* F on O's site in amorphous InGaZnO4 (cooled at 270 K/ps), at an O site originally bonded to Ga at 1.84 Å, Zn at 1.98 Å, Zn at 2.15 Å, In at 2.20 Å: r2SCAN meta-GGA (remark: a learned potential made the glass; not checked against measurements; one site in one model) transition level below conduction band (+1/-1) -0.61 eV